Computed values

According to r2SCAN+rVV10, a polar o-phase (Pca21) Hf₀.₅Zr₀.₅O₂ (111) film with 2 layers of metal ions and vacuum on both sides (unpassivated surfaces, lateral cell optimized, polar direction c, Hf and Zr ordered in alternate layers, areas and face polarities refer to the film as cut) (remark: not checked against measurements; the film left that phase as it relaxed, and what it became depends on the search; the k-mesh can miss a band edge) has an ionisation energy (polarization's positive face) of 7.42 eV, an ionisation energy (polarization's negative face) of 7.82 eV, an electron affinity (polarization's positive face) of 2.70 eV, an electron affinity (polarization's negative face) of 3.09 eV and a calculated band gap (counting any surface states) of 4.7 eV.

According to HSE06 on r2SCAN+rVV10 geometries, a substrate-free HfO₂ film 2 cation layers thick, cut parallel to the (111) plane of the non-polar Pbcn crystal (Miller indices referred to a 4.9 × 5.7 × 5.2 Å cell, clean surface) (remark: this method missed its lab check; the k-mesh can miss a band edge) has an ionisation energy (from the bulk band edge, mean of both faces) of 8.19 eV.

According to r2SCAN+rVV10, a polar o-phase (Pca21) ZrO₂ (111) film with 3 layers of metal ions and vacuum on both sides (bulk P along [001], H₂O surface density of 4 per 46 Å² on each of the two faces) (remark: not checked against measurements; some molecules are loosely bound and turn easily; sensitive to the arrangement of H; the k-mesh can miss a band edge) has an ionisation energy (polarization's positive face) of 5.29 eV, an ionisation energy (polarization's negative face) of 5.79 eV, an electron affinity (polarization's positive face) of 1.26 eV, an electron affinity (polarization's negative face) of 1.76 eV and a calculated band gap (counting any surface states) of 4.0 eV.

According to r2SCAN+rVV10, a (-201)-oriented freestanding β-Ga₂O₃ (C2/m) film 10 cation layers thick (Miller indices referred to a 12.2 × 3.0 × 5.8 Å cell, clean surface) (remark: not checked against measurements; the k-mesh can miss a band edge) has an ionisation energy (mean of both faces) of 8.02 eV, an electron affinity (mean of both faces) of 5.26 eV and a calculated band gap (counting any surface states) of 2.8 eV.

According to r2SCAN+rVV10, a free-standing (001) film of 6 cation layers cut from α-PbO2-type (Pbcn) GeO2 (indexed on a 4.3 × 5.3 × 4.8 Å cell, bare) (remark: not checked against measurements; the k-mesh can miss a band edge) has an ionisation energy (mean of both faces) of 7.92 eV, an electron affinity (mean of both faces) of 5.12 eV and a calculated band gap (counting any surface states) of 2.8 eV.

According to HSE06 on r2SCAN+rVV10 geometries, free-standing TiO₂ in the rutile structure (P42/mnm, (110) slab, thickness = 4 cation layers) ((2×1) surface cell, 2 × (O → NH) substitution per face per 38 Å²) (remark: not checked against measurements; sensitive to the arrangement of H; the k-mesh can miss a band edge) has an ionisation energy (mean of both faces) of 6.41 eV, an electron affinity (mean of both faces) of 3.14 eV and a calculated band gap (counting any surface states) of 3.3 eV.

At the one-shot HSE06 on r2SCAN+rVV10 orbitals and geometries level, an isolated slab with 6 metal-atom layers built from bulk P21/c HfO₂ in the (-111) orientation (bare, doped with 1 Ce for Hf per 44 Å² cell, dopants in the outermost cation layer) (remark: not checked against measurements; the k-mesh can miss a band edge) shows an ionisation energy (face near the dopants) of 7.10 eV, an ionisation energy (far face) of 7.60 eV, an electron affinity (face near the dopants) of 2.26 eV, an electron affinity (far face) of 2.76 eV and a calculated band gap (counting any surface states) of 4.8 eV.

At the r2SCAN+rVV10 level, a theta-Al₂O₃ (100) slab model (space group C2/m, 6 cation layers, no substrate) (indexing cell 11.8 × 2.9 × 5.6 Å, biaxial strain: +2%, adsorbates: none) (remark: not checked against measurements; the k-mesh can miss a band edge) shows an ionisation energy (mean of both faces) of 7.04 eV, an electron affinity (mean of both faces) of 2.07 eV and a calculated band gap (counting any surface states) of 5.0 eV.